Calculated properties

When the etch step *PtCl2 + *Cl → PtCl3(g) (the Pt is an adatom, and takes Cl from the terrace) on Pt(111) with 5.6×10¹⁴ Cl/cm² on its terrace (1.07 nm² supercell) is calculated with r2SCAN+rVV10 (remark: its electronic state is in doubt), the Pt-Cl separation at the saddle point (bond formed in the reaction) is 2.46 angstrom and the lower bound on the magnitude of the transition-state imaginary frequency is 102 cm^-1.